Calculated properties

PBE+D3(BJ) run on BiGaSr3Ba3O2 in P-4m2 finished: density of states within about 0.4 eV of the Fermi energy = 0.317 states/eV per atom
rSCAN run on AlV2C MAX phase in P6_3/mmc, Mo-for-vanadium substitution, substitution level 1/16 finished: density of states within about 0.4 eV of the Fermi energy = 0.532 states/eV per atom
r²SCAN run on GaNb4Se8 in F-43m, Te substituting for Se (3-fold site), 12.5% Te (remark: doubtful) finished: density of states within about 0.4 eV of the Fermi energy = 0.426 states/eV per atom
GGA-PBE run on NbTaAsP in Pmm2, Ti-for-Nb substitution (next to 6 P), 12.5% Ti substitution finished: density of states within about 0.4 eV of the Fermi energy = 0.267 states/eV per atom
GGA-PBEsol run on TiZrH2 in Pmmm finished: density of states within about 0.4 eV of the Fermi energy = 0.607 states/eV per atom
optB88-vdW run on Mn4N in Pm-3m, O-for-N substitution, 25% O substitution (remark: doubtful) finished: density of states within about 0.4 eV of the Fermi energy = 1.004 states/eV per atom, spin polarization P close to the Fermi level = 32.62 %, total spin moment per cell = 6.503 μB, largest atomic spin magnetic moment = 3.082 μB
r²SCAN run on AlB2-type YB2 in P6/mmm finished: density of states within about 0.4 eV of the Fermi energy = 0.294 states/eV per atom
r²SCAN run on TiScN2 in P4/mmm, Al-for-Sc substitution, substitution level 1/8 finished: density of states within about 0.4 eV of the Fermi energy = 0.279 states/eV per atom
GGA-PBEsol run on HfNbC2 in R-3m, N substituting for C, 1 in 14 finished: density of states within about 0.4 eV of the Fermi energy = 0.309 states/eV per atom
r2SCAN+D3(BJ) run on GaIn2SeS3 in P3m1, Sb-for-In substitution (6-fold site), substitution level 1/8 finished: density of states within about 0.4 eV of the Fermi energy = 0.355 states/eV per atom
r2SCAN+SOC run on AlNbHfC in P-3m1 finished: density of states within about 0.4 eV of the Fermi energy = 0.327 states/eV per atom
RPBE run on NiBe4Si in F-43m, Ge-for-Be substitution, substitution level 1/16 finished: density of states within about 0.4 eV of the Fermi energy = 0.262 states/eV per atom